Calculated properties

DFT (r2SCAN) run on tantalum hemicarbide (Ta2C) (P-3m1), vacancy-mediated Hf diffusion, Ta-site substitutional–vacancy pair, vacancy also on the Ta site finished: magnetic moment of Hf (at the transition state) = 0 μB, relaxation volume (at the transition state) = -0.1 Å³, shortest Hf-C distance (at the transition state) = 2.21 Å, shortest Hf-Ta distance (at the transition state) = 2.79 Å
DFT (r2SCAN) run on Zr (P63/mmc), Hf migration by the vacancy mechanism, on Zr's site, paired with a vacancy of Zr finished: magnetic moment of Hf (at the transition state) = 0.25 μB, relaxation volume (at the transition state) = -14.4 Å³, shortest Hf-Zr distance (at the transition state) = 2.80 Å